When trigonal HgSb$_4$Te$_7$ (No. 164) is calculated with HSE06+D3, the volume is 29.6 Å³ per atom.

When 1T-palladium diselenide is calculated with r2SCAN, the width of the hyperbolic range of photon energy is 0.00 eV, the chroma C* is 1, the lightness L* is 89, the redness a* is -1, the yellowness b* is 1 and the least plasma energy over polarisations is 4.40 eV.

We ran r2SCAN on Y3GaSe2 (Immm) and found that its bulk modulus is 72 GPa.

When PdBi (P63/mmc) is calculated with r2SCAN, the phonon-limited resistivity at 300 K along the best direction is 10.43 μΩ cm.

We ran r2SCAN on scandium orthoaluminate perovskite (No. 62) and found that its lattice thermal conductivity in r2SCAN at 300 K in the best direction is 12.66 W/(m K).

We ran r2SCAN+U+rVV10 on orthorhombic CaMoO$_3$ (No. 62) and found that its largest atomic moment is 1.05 μB and its lead of parallel spins over the best other order is -41 meV per magnetic atom.

When Mg3Se2S (Cmc21) is calculated with HSE06, of the electrons alone, at long wavelengths, the birefringence is 0.029 and the refractive index is 2.013.

When monoclinic Zn$_3$SeS$_2$ (No. 9) is calculated with AMSET without the carriers' screening of phonons (r2SCAN's bands fitted to HSE06's, with spin-orbit coupling), the mobility of electrons at 900 K by AMSET is 57 cm²/(V s), the peak power factor with electrons at 900 K by AMSET is 4.7 μW/(cm K²), the Seebeck coefficient with 10¹⁹ electrons per cm³ at 900 K by AMSET is -227 μV/K, the peak figure of merit with electrons at 900 K for an assumed lattice is 0.33, the mobility of electrons at 900 K by AMSET along the second-best axis is 56 cm²/(V s) and the rate at which polar phonons scatter electrons in the pure crystal at 900 K is 144.0 per ps.

We ran r2SCAN on orthorhombic SmPdSn (No. 62) (remark: 4f moments left out) and found that its net magnetic moment is 0.00 μB per atom.

We ran r2SCAN+U on triclinic Li$_3$NiFe$_4$O$_8$ (No. 1) and found that its volume is 9.1 Å³ per atom.

When C2H5N3S2 (P21/c) is calculated with r2SCAN+rVV10, the density is 1.60 g/cm³, the energy above competing phases is 67 meV/atom and the cohesive energy is 4.14 eV/atom.

When tetragonal Ag$_3$Cd (No. 139) is calculated with phonons alone in r2SCAN, at 300 K, the mean free path of electrons at 300 K in r2SCAN is 30.2 nm.

When rhombohedral Y$_3$IrO$_6$ (No. 148) is calculated with r2SCAN, the density is 6.83 g/cm³, the energy above competing phases is 78 meV/atom and the cohesive energy is 6.70 eV/atom.

We ran r2SCAN on orthorhombic RhPdB (No. 43) and found that its volume is 12.1 Å³ per atom.

When MnNiAl (P63/mmc) is calculated with r2SCAN (remark: the magnetic order is undecided), the largest atomic moment is 3.68 μB, the magnetisation is 1.18 T, the size of the spin polarisation at Fermi level is 4 % and the lead of parallel spins over the best other order is 1 meV per magnetic atom.

We ran r2SCAN+D4 on Y3GeN2 (P63/mmc) and found that its net magnetic moment is 0.00 μB per atom.

We ran r2SCAN, from the Fermi surface on tetragonal Pd$_5$TlP (No. 123) and found that its mean plasma frequency is 3.26 eV.

We ran strained cells' stresses (r2SCAN+rVV10) on trigonal MgSb$_4$Te$_7$ (No. 164) and found that its longitudinal modulus, as AMSET was given it is 59 GPa.

We ran r2SCAN on orthorhombic SrPtGe$_2$ (No. 63) and found that its volume is 21.6 Å³ per atom.

When the (10$\bar{1}$1) face of hexagonal Hf$_2$GaN (No. 194) is calculated with r2SCAN, the work function is 3.89 eV.

We ran PBEsol on hexagonal Zr$_2$ZnN (No. 194) and found that its theoretical band gap is 0.00 eV.

When orthorhombic LaCu$_2$Al$_4$Si (No. 25) is calculated with r2SCAN, the density is 4.71 g/cm³, the energy above competing phases is 113 meV/atom, the cohesive energy is 4.21 eV/atom and the states at Fermi level is 0.21 per eV per atom.

We ran Eliashberg theory (on r2SCAN's linear response, with PBEsol's spin-orbit correction) on CdI2-type titanium(IV) telluride (remark: relaxed again to a volume 9% larger than its try's) and found that its Sommerfeld coefficient γ in r2SCAN, with any correction for spin-orbit coupling is 3.68 mJ/(mol K²), its superconducting temperature by anisotropic Eliashberg theory in r2SCAN, with any correction for spin-orbit coupling is 0.0 K, its electron-phonon coupling λ is 0.30 and its superconducting temperature by isotropic Eliashberg theory in r2SCAN, with any correction for spin-orbit coupling is 0.0 K.

When CaBeSi2As4 (I-4) is calculated with HSE06, the formation energy is -0.26 eV per atom.